Within r2SCAN+rVV10, AuBi (No. 194) is found to have an elastic stiffness C11 of 108 GPa, an elastic stiffness C12 of 89.4 GPa, an elastic stiffness C13 of 67.5 GPa, an elastic stiffness C33 of 159 GPa and an elastic stiffness C44 of 24.1 GPa.
ScCoP (Pnma) was studied in DFT-r2SCAN, where its elastic stiffness C44 equals 128 GPa, its elastic stiffness C55 equals 106 GPa and its elastic stiffness C66 equals 109 GPa.
Y8CuSe4S3 (No. 166) was studied in DFT-r2SCAN, where its elastic stiffness C11 equals 136 GPa, its elastic stiffness C12 equals 45.8 GPa, its elastic stiffness C13 equals 59.4 GPa, its elastic stiffness C33 equals 123 GPa, its elastic stiffness C44 equals 61.3 GPa and its elastic stiffness C14 equals -24.1 GPa.
Within DFT-r2SCAN, Li2US3 (No. 12) is found to have an elastic stiffness C11 of 83.5 GPa, an elastic stiffness C12 of 31.3 GPa, an elastic stiffness C13 of 20.1 GPa, an elastic stiffness C22 of 85.0 GPa, an elastic stiffness C23 of 21.3 GPa and an elastic stiffness C33 of 70.4 GPa.
Within DFT-r2SCAN, YIr6Si4 (P-6m2) is found to have an elastic stiffness C11 of 423 GPa, an elastic stiffness C12 of 171 GPa, an elastic stiffness C13 of 189 GPa, an elastic stiffness C33 of 395 GPa and an elastic stiffness C44 of 113 GPa.
Within DFT-r2SCAN, weberite-type La3TaO7 is found to have an elastic stiffness C11 of 207 GPa, an elastic stiffness C12 of 97.9 GPa, an elastic stiffness C13 of 95.7 GPa, an elastic stiffness C22 of 247 GPa, an elastic stiffness C23 of 115 GPa and an elastic stiffness C33 of 292 GPa.
Within DFT-r2SCAN, Ca2TiSn2O8 (C2/m) is found to have an elastic stiffness C11 of 194 GPa, an elastic stiffness C12 of 66.3 GPa, an elastic stiffness C13 of 82.0 GPa, an elastic stiffness C22 of 249 GPa, an elastic stiffness C23 of 110 GPa and an elastic stiffness C33 of 189 GPa.
Within DFT-r2SCAN, CrPd6Al (No. 65) is found to have an elastic stiffness C11 of 212 GPa, an elastic stiffness C12 of 149 GPa, an elastic stiffness C13 of 160 GPa, an elastic stiffness C22 of 216 GPa, an elastic stiffness C23 of 143 GPa and an elastic stiffness C33 of 213 GPa.